First-principles data

At the DFT-LDA level, Ti2SiN (P6_3/mmc) (compare: mixture) shows a band gap calculated within the local density approximation of 0.00 eV.

According to DFT-LDA, YCoGa (Pnma) (compare: mixture) has a band gap calculated within the local density approximation of 0.00 eV.

At the DFT-LDA level, AlB2-type BaGa2 (P6/mmm) (compare: elements) shows a band gap calculated within the local density approximation of 0.00 eV.

According to DFT-LDA, L21 Fe2VAl (compare: elements) has a band gap calculated within the local density approximation of 0.00 eV.